DFT results

When an Al vacancy neighboring a Ge dopant on an Al site in alpha-alumina (charge -1, spin 1/2, about C1 symmetry, nucleus: Al with 6 O at 1.83 to 1.96 Å, 1.87 Å from the atom with the most spin) is calculated with PBEsol on HSE06 geometries (remark: the isotropic part lacks core polarization), the isotropic ²⁷Al HFCC is -18.8 MHz and the axial hyperfine coupling constant b of ²⁷Al with A∥ = a + 2b is 0.92 MHz.